First-principles data

HISS gives B_Si at a Si dangling-bond site backed by three O atoms near the SiO2/4H-SiC{0001} interface (depth 4.6 Å in a-SiO2 from interface 1, on Si-face 4H-SiC (0001)) (remark: one site in one model; not checked against measurements) a passivation reaction energy (negative if exothermic) exchanging atoms with α-rhombohedral B and Si (Fermi level at mid-gap of 4H-SiC) of -0.87 eV.
r2SCAN gives wz-AlN with Si and compensating vacancies on 6.25% and 2.08% of the cation lattice sites, respectively ((0001) film, -3% biaxial strain, one Al44Si3N48 SQS, single-domain) (remark: not checked against measurements) an e33 of 0.99 C/m², an e31 of -0.74 C/m², an e15 of -0.53 C/m² and an effective piezoelectric stress coefficient e31,f of a clamped film of -0.97 C/m².
rev-vdW-DF2 predicts that F2 adsorbed on bare Rh(111) (coverage 1.01 per nm², reacted: split into 2 × F (on Rh), 1 F-F bond opened) has a min. d(F–Rh), adsorbate F to surface Rh of 2.22 Å.
HSE06 on r2SCAN geometries predicts that an In atom (neighbours O at 2.06, 2.08, 2.14, 2.19 and 2.23 Å; nearest metal Zn at 3.06 Å; 5.03 Å from the defect) at interstitial H (charge 0; as H on metal; nearest metals Zn at 1.7 Å, Zn at 1.7 Å, Zn at 2.6 Å, Zn at 2.7 Å and Zn at 3.0 Å) in a-InGaZnO4 model prepared by cooling at 270 K/ps (remark: a learned potential made the glass; this form is never the stable one in HSE06) has a l = 0 component of the spin population in the atom's PAW augmentation sphere of -0.001 electrons, a spin-up minus spin-down p occupancy of the atom's PAW sphere of 0.000 electrons and an atomic d spin population ρ_d within the PAW radius of 0.000 electrons.